First-principles data

amorphous HfO2 with a surface OH concentration of 6.7 per nm², reaction O-H* + Hf(NMe2)4 → O-Hf(NMe2)3* + HNMe2 (first ligand exchange), lateral cell area of 1.19 nm² | transition-state theory on rev-vdW-DF2//r2SCAN+rVV10 (remark: r2SCAN+rVV10 missed its lab check on barriers; a barrierless path may exist; a lower path may exist; one patch of a glass that a learned potential made) | log10 of the surface reaction rate constant in s⁻¹, starting from the adsorbed state, at 100 °C 8.5 | log10 of the surface reaction rate constant in s⁻¹, starting from the adsorbed state, at 200 °C 9.3 | log10 of the surface reaction rate constant in s⁻¹, starting from the adsorbed state, at 300 °C 9.8 | log10 of the surface reaction rate constant in s⁻¹, starting from the adsorbed state, at 400 °C 10.2
clean Si(001)-2×1 at an in-plane strain of −3.0%, reaction GeH4(g) → GeH3* + H* (dissociative adsorption) at the two atoms of one dimer (bare Si and bare Si), lateral cell area of 2.22 nm² | transition-state theory on rev-vdW-DF2//r2SCAN+rVV10 (remark: r2SCAN+rVV10 missed its lab check on barriers) | log10 of the surface reaction rate constant in s⁻¹, starting from the adsorbed state, at 800 °C 10.2 | log10 of the surface reaction rate constant in s⁻¹, starting from the adsorbed state, at 1000 °C 10.5
Si(001)-(2×1) with all other surface sites capped by H, reaction SiH2Cl2(g) → SiH2Cl* + Cl* (dissociative adsorption) at the two atoms of one dimer (bare Ge and bare Ge), lateral cell area of 2.36 nm² | transition-state theory on HSE06-D3(BJ)//r2SCAN+rVV10 (remark: r2SCAN+rVV10 missed its lab check on barriers) | log10 of the surface reaction rate constant in s⁻¹, starting from the adsorbed state, at 800 °C 10.4 | log10 of the surface reaction rate constant in s⁻¹, starting from the adsorbed state, at 1000 °C 10.6
Mo(110) with 3.6×10¹⁴ cm⁻² Cl adsorbed on the terrace, etch step *MoOCl2 + *Cl → MoOCl3(g) (the Mo is an adatom, and takes Cl from the terrace), A = 1.12 nm² per surface cell | transition-state theory on r2SCAN+rVV10 (remark: not checked against measurements; a higher saddle may lie on the way; the products lie above the transition state; the saddle may be that of another motion) | log10 k for crossing the barrier at 25 °C (k in s⁻¹) -0.3 | log10 k for crossing the barrier at 250 °C (k in s⁻¹) 5.0 | log10 k for crossing the barrier at 600 °C (k in s⁻¹) 7.9
hydroxylated β-Ga2O3(010), with 5.8 terminal OH and 5.8 bridging OH per nm², reaction OH* + aniline → NHPh* + H2O (surface group's replacement), 1.37 nm² cell | transition-state theory on rev-vdW-DF2//r2SCAN+rVV10 (remark: not checked against measurements; a higher saddle may lie on the way; the barrier may be largely the molecule's release from another site; the products lie above the transition state) | log10 of the surface reaction rate constant in s⁻¹, starting from the adsorbed state, at 100 °C 1.2 | log10 of the surface reaction rate constant in s⁻¹, starting from the adsorbed state, at 200 °C 3.7 | log10 of the surface reaction rate constant in s⁻¹, starting from the adsorbed state, at 300 °C 5.4 | log10 of the surface reaction rate constant in s⁻¹, starting from the adsorbed state, at 400 °C 6.5
Pt(111) with 0.9 F per nm² on its terrace, etch step *PtF2 + *F → PtF3(g) (the Pt is an adatom, and takes F from the terrace), 1.07 nm² cell | transition-state theory on RPBE//r2SCAN+rVV10 (remark: not checked against measurements; its electronic state is in doubt; the products lie above the transition state) | log10 k for crossing the barrier at 25 °C (k in s⁻¹) 1.8 | log10 k for crossing the barrier at 250 °C (k in s⁻¹) 6.5 | log10 k for crossing the barrier at 600 °C (k in s⁻¹) 9.0
amorphous SiO2 surface with a coverage of 4.1 OH/nm², etch step (*O)2SiF2 + H2O(g) + H2O(g) → (*O)SiF2(OH) + *OH + H2O(g) (H2O breaking the Si-O back bond, with a second H2O as the proton's relay; once the site has reacted with 1 HF), reacting Si: initial d(Si-F) = 1.57, 1.58 Å, d(Si-O) = 1.60, 1.61 Å, 1.61 Å bond broken, 1.45 nm² supercell | transition-state theory on HSE06-D3(BJ)//r2SCAN+rVV10 with a ωB97M-V cluster correction (remark: r2SCAN+rVV10 missed its lab check on barriers; one patch of a glass that a learned potential made; one site of one small amorphous model; the surface is metastable, as it has a lower form) | log10 k (k in s⁻¹, reaction from the adsorbed state, 25 °C) -5.4 | log10 k (k in s⁻¹, reaction from the adsorbed state, 250 °C) 1.4 | log10 k (k in s⁻¹, reaction from the adsorbed state, 600 °C) 4.9
clean (10-10) face of AlN, reaction AlCl3(g) → AlCl2* + Cl* (dissociative adsorption; AlCl2 goes to the N atom and Cl to the Al atom) at two bonded surface atoms (bare Al and bare N), lateral cell area of 1.23 nm² | transition-state theory on RPBE//r2SCAN+rVV10 (remark: r2SCAN+rVV10 missed its lab check on barriers) | log10 of the surface reaction rate constant in s⁻¹, starting from the adsorbed state, at 1100 °C 12.2 | log10 of the surface reaction rate constant in s⁻¹, starting from the adsorbed state, at 1350 °C 12.2 | log10 of the surface reaction rate constant in s⁻¹, starting from the adsorbed state, at 1600 °C 12.3
Ge(111), with one H on each top Ge atom, reaction Ge-H* + Hf(NMe2)4 → Ge-Hf(NMe2)3* + HNMe2 (ligand exchange on a hydrogen-ended surface), 1.25 nm² cell | transition-state theory on r2SCAN+rVV10 (remark: not checked against measurements) | log10 of the surface reaction rate constant in s⁻¹, starting from the adsorbed state, at 100 °C 7.5 | log10 of the surface reaction rate constant in s⁻¹, starting from the adsorbed state, at 200 °C 8.5 | log10 of the surface reaction rate constant in s⁻¹, starting from the adsorbed state, at 300 °C 9.1 | log10 of the surface reaction rate constant in s⁻¹, starting from the adsorbed state, at 400 °C 9.6
clean Si(001)-2×1, with one Sb atom just under the site, reaction AsH3(g) → AsH2* + H* (dissociative adsorption) at the two atoms of one dimer (bare Si and bare Si), 2.36 nm² cell | transition-state theory on r2SCAN+rVV10 (remark: this method missed its lab check on barriers; its electronic state is in doubt) | log10 of the surface reaction rate constant in s⁻¹, starting from the adsorbed state, at 400 °C 8.1 | log10 of the surface reaction rate constant in s⁻¹, starting from the adsorbed state, at 600 °C 9.2 | log10 of the surface reaction rate constant in s⁻¹, starting from the adsorbed state, at 800 °C 9.9 | log10 of the surface reaction rate constant in s⁻¹, starting from the adsorbed state, at 1000 °C 10.4
β-Si3N4(0001) substrate with reactive-site densities of 6.0 NH2/nm² and 6.0 NH/nm², reaction N-AlEt2* + NH3 → N-AlEt(NH2)* + C2H6 (co-reactant's ligand exchange; following N-H* + AlEt3 → N-AlEt2* + C2H6; the grafted Al is bonded to one N and two NH2 of the surface), lateral cell area of 1.50 nm² | transition-state theory on HSE06-D3(BJ)//r2SCAN+rVV10 (remark: r2SCAN+rVV10 missed its lab check on barriers; a higher saddle may lie on the way; a lower path may exist) | log10 of the surface reaction rate constant in s⁻¹, starting from the adsorbed state, at 300 °C -2.6 | log10 of the surface reaction rate constant in s⁻¹, starting from the adsorbed state, at 400 °C -0.5
hydroxylated α-Al2O3(0001), with 15.3 bridging OH per nm², reaction O-H* + AlBr3 → O-AlBr2* + HBr (first ligand exchange), 1.37 nm² cell | transition-state theory on RPBE//r2SCAN+rVV10 (remark: r2SCAN+rVV10 missed its lab check on barriers; the products lie above the transition state) | log10 of the surface reaction rate constant in s⁻¹, starting from the adsorbed state, at 100 °C 0.3 | log10 of the surface reaction rate constant in s⁻¹, starting from the adsorbed state, at 200 °C 3.0 | log10 of the surface reaction rate constant in s⁻¹, starting from the adsorbed state, at 300 °C 4.8 | log10 of the surface reaction rate constant in s⁻¹, starting from the adsorbed state, at 400 °C 6.0
clean GaSb(110), reaction Te (adatom) + Sb (top layer) → Te (top layer) + Sb (adatom) (an adatom's exchange into the top layer), 1.58 nm² cell | transition-state theory on r2SCAN+rVV10 (remark: not checked against measurements; a spin crossing wasn't calculated; a structure isn't fully relaxed; its electronic state is in doubt) | base-10 logarithm of the rate constant (s⁻¹) at 400 °C, with an intermediate as the initial state 6.3 | base-10 logarithm of the rate constant (s⁻¹) at 550 °C, with an intermediate as the initial state 7.4 | base-10 logarithm of the rate constant (s⁻¹) at 700 °C, with an intermediate as the initial state 8.2
hydrogen-covered silicon (001)-2×1 surface with its in-plane lattice parameter changed by −1.5%, reaction Sn (second layer) + Si (top layer) → Sn (top layer) + Si (second layer) (direct exchange between the top two layers; the two bonded atoms swap places directly, with no adatom or vacancy to help), lateral cell area of 2.29 nm² | transition-state theory on r2SCAN+rVV10 (remark: not checked against measurements) | log10 k (k in s⁻¹) at 400 °C -8.4 | log10 k (k in s⁻¹) at 600 °C -3.3 | log10 k (k in s⁻¹) at 800 °C -0.1 | log10 k (k in s⁻¹) at 1000 °C 2.1
clean (110) face of GaAs, reaction Zn (adatom) + Ga (top layer) → Zn (top layer) + Ga (adatom) (an adatom's exchange into the top layer), lateral cell area of 1.35 nm² | transition-state theory on RPBE//r2SCAN+rVV10 (remark: not checked against measurements) | log10 k (k in s⁻¹) at 400 °C 4.7 | log10 k (k in s⁻¹) at 550 °C 6.2 | log10 k (k in s⁻¹) at 700 °C 7.2
(100)-oriented NiO with a clean surface, etch step *OH + *OH → *O + H2O(g) (H2O forming from OH and a neighbouring OH; once the site has reacted with 2 HCl), A = 1.38 nm² per surface cell | transition-state theory on ωB97M-V//r2SCAN+rVV10 (remark: not checked against measurements; no Hubbard U; the initial surface may have a lower form) | log10 k for crossing the barrier at 25 °C (k in s⁻¹) -22.4 | log10 k for crossing the barrier at 250 °C (k in s⁻¹) -7.1 | log10 k for crossing the barrier at 600 °C (k in s⁻¹) 1.0